DFT results

Q: What does GGA-PBEsol give for O-doped layered hexagonal AlN, held flat, with O on 6.25% of anion sites and 2.08% of cation sites vacant for compensation (clamped to the wurtzite phase's (0001) plane at -3% biaxial strain, Al47N45O3 cell) (remark: not checked against measurements)?
A: The lattice constant a is 3.021 Å and the lattice constant c is 4.574 Å.